Computed values

transition-state theory on HSE06-D3(BJ)//r2SCAN+rVV10 predicts that bis(cyclopentadienyl)ruthenium adsorbed on AlN(0001) with three NH2 and one NH3 per four surface Al atoms (1.00 nm² cell) (remark: not checked against measurements; the polar slab has an unscreened field) has a kB T² d ln k_des/dT for molecular desorption at 250 °C of 0.48 eV, a base-10 logarithm of the rate constant for desorption of the intact molecule in s⁻¹ at 150 °C of 10.5, a base-10 logarithm of the rate constant for desorption of the intact molecule in s⁻¹ at 250 °C of 11.6, a base-10 logarithm of the rate constant for desorption of the intact molecule in s⁻¹ at 350 °C of 12.3 and a base-10 logarithm of the rate constant for desorption of the intact molecule in s⁻¹ at 450 °C of 12.8. HSE06 ΔSCF on r2SCAN+rVV10 geometries predicts that an O atom (in C4H8O; bonded to C, and to Si of the surface) of reacted butanal (inserted into a surface Si-N bond) on amorphous Si3N4 with 4.3 NH2 and 4.3 NH per nm² (coverage 0.86 per nm²) (remark: its lab check passed, but had no case like this; one small patch, and a learned potential made the glass; the surface is metastable, as it has a lower form; other products may be lower) has an O 1s BE (vs. E_vac of the adsorbate-free surface, one-point calibration to experiment) of 535.28 eV. DD-PBE0 + transition-state theory with r2SCAN prefactors gives O vacancy in a-Ga2O3 (180-atom sample no. 5) (remark: a learned potential made the glass; not checked against measurements) a log10 of the effective defect diffusivity in cm²/s at 100 °C, Fermi level at the conduction band minimum, including trapping at charge 0 of -49.2, a log10 of the effective defect diffusivity in cm²/s at 200 °C, Fermi level at the conduction band minimum, including trapping at charge 0 of -38.8, a log10 of the effective defect diffusivity in cm²/s at 300 °C, Fermi level at the conduction band minimum, including trapping at charge 0 of -32.1 and a log10 of the effective defect diffusivity in cm²/s at 400 °C, Fermi level at the conduction band minimum, including trapping at charge 0 of -27.4. HSE06 predicts that an O vacancy (charge +1; the missing O was bonded to 4 In; nearest metals In at 1.9 Å, In at 2.2 Å, In at 2.2 Å, In at 2.7 Å and In at 4.0 Å) in a-In2O3 (remark: not checked against measurements; a learned potential made the glass; it may ionize in a larger cell) has an energy above the average of the two neighbouring charge states (positive values indicate a form that is never stable) of 0.36 eV. DD-PBE0 on HSE06 geometries gives C on Al's site next to a vacancy of Al in alpha-Al2O3 (R-3c) (charge +3, spin 5/2, about C1 symmetry, nucleus: O with 4 Al at 1.86 to 2.08 Å, 2.43 Å from the atom with the most spin) a ¹⁷O Fermi contact term of -5.29 MHz, an electron–nuclear dipolar coupling constant T for ¹⁷O (A∥ = A_iso + 2T) of -5.16 MHz, a ¹⁷O nuclear quadrupole coupling e²Qq/h of -1.03 MHz and an integrated spin magnetization in the atom's Voronoi volume of 0.146 electrons. r2SCAN predicts that V_Hf in HfZrO4 (Pc) (polar orthorhombic phase, Hf and Zr in alternate (001) planes, charge -4) (remark: such values missed their lab check, which had only other elements) has a Zr 3d binding energy shift from the defect-free crystal in the initial-state approximation, for one atom 3.3 Å from the defect centre (lower value of 2 site types at this distance) of -0.80 eV, an initial-state Zr 3d core-level binding energy shift relative to the pristine crystal for an atom 3.3 Å from the defect center (higher value of 2 inequivalent site types at that distance) of -0.67 eV, a Zr 3d binding energy shift from the defect-free crystal in the initial-state approximation, for one atom 3.4 Å from the defect centre (lower value of 2 site types at this distance) of -0.84 eV, an initial-state Zr 3d core-level binding energy shift relative to the pristine crystal for an atom 3.4 Å from the defect center (higher value of 2 inequivalent site types at that distance) of -0.68 eV and a Zr 3d initial-state CLS (binding-energy scale, perfect-crystal reference) of one atom at a distance of 3.6 Å from the defect centre of -0.86 eV. ωB97X-D3(BJ) gives gaseous ReBr5⁻ (quartet, anion of: rhenium pentabromide) a charge on the Re atom from Hirshfeld population analysis (HPA) of 0.27 e, a min. signed Hirshfeld charge on one Br atom of -0.28 e, a most positive Br net atomic charge by Hirshfeld partitioning of -0.16 e, a Hirshfeld atomic spin population of rhenium of 2.29, a lowest Hirshfeld spin population (Nα − Nβ) on one Br atom of 0.14 and a highest Hirshfeld atomic spin density on any Br atom of 0.16. HSE06 on r2SCAN geometries gives an O atom (bonded to 3 In and 1 Zn; 3.37 Å from the defect) at an O vacancy (charge +2; the missing O was bonded to 1 In and 2 Ga; nearest metals Ga at 2.3 Å, In at 2.5 Å, Ga at 2.6 Å, In at 3.1 Å and In at 3.6 Å) in amorphous phase of In-Ga-Zn-O with 2:1:1 cation stoichiometry (remark: such values missed their lab check; a learned potential made the glass) a ¹⁷O C_Q of -3.76 MHz. r2SCAN+rVV10 gives the reaction HfCl4 → HfCl3* + Cl* at a full inhibitor layer of pivalic acid (bound by tBuCOOH → C5H9O2* + ½ H2; 3.4 per nm²), less one molecule per cell, on clean Cu(111) surface (1.48 nm² cell) (remark: the inhibitors move aside, over an unknown barrier) a transition-state Bader charge of the reacting Cu atom of -0.25 e, a transition-state Bader charge of the reacting Hf atom of 2.35 e and a transition-state Bader charge of the reacting Cl atom of -0.56 e. scalar-relativistic r2SCAN gives the isolated neutral Nb–Tl diatomic system (lowest electronic state found, the interaction energy over the bare nuclei's repulsion) (remark: not checked against measurements) a φ(r = 0.35 Å) of 0.0812, a φ(r = 0.4 Å) of 0.0639, a φ(r = 0.45 Å) of 0.0502, a φ(r = 0.5 Å) of 0.0399, a φ(r = 0.6 Å) of 0.0263 and a φ(r = 0.7 Å) of 0.0180. r2SCAN + T-matrix and Boltzmann transport predicts that Na_Si in 4H-SiC (4H polytype, quasi-cubic (k) Si site, neutral, 3 unpaired electrons, averaged over directions) (remark: this method missed its lab check; leaves out scattering by the defect's spin or reorientation; the change in the bonds probably reaches beyond the atoms calculated) has a lattice thermal conductivity κL (300 K, 1e17 defects/cm³) of 427 W/mK, a 300 K lattice thermal conductivity at a defect density of 1E18 cm-3 of 410 W/mK, a κL at room temperature with 1 × 10¹⁹ defects/cm³ of 331 W/mK and a lattice thermal conductivity at room temperature for a defect concentration of 1 × 10²⁰ cm⁻³ of 178 W/mK. HSE06 gives H_i in the interfacial region of SiO2 on Si(111) (2.0 Å into the amorphous SiO2 from interface 2, bonded to 1 O at charge +1, bonded to 1 H at charge -1) (remark: one site in one model; the defect moves or rebonds away from this site; this method missed its lab check) an ε(0/-1) − E_VBM, a-SiO2 of 4.64 eV and a (0/-1) charge transition level below the CBM of amorphous SiO2 of 2.84 eV.